Calculated properties

Within transition-state theory on ωB97M-V//r2SCAN+rVV10, the reaction Hf(NMe2)4 → HfC8H24N4(H)* (in which the surface's O-H bond parts, with what it took from the surface in brackets; Hf(NMe2)4 = tetrakis(dimethylamido)hafnium) at a full inhibitor layer of (3-aminopropyl)triethoxysilane (bound by APTES + H* → SiC7H18NO2* + C2H6O; 1.7 per nm²), less one molecule per cell, on amorphous HfO2 with 6.7 OH per nm² (1.19 nm² cell, gas at 10 Pa) (remark: not checked against measurements; from a constrained structure, not a true saddle; one patch of a glass that a learned potential made; the reference layer relaxed to a lower form; with estimated vibrations) is found to have a base-10 logarithm of the unimolecular rate constant from the adsorbed state in s⁻¹ at 250 °C of 8.6.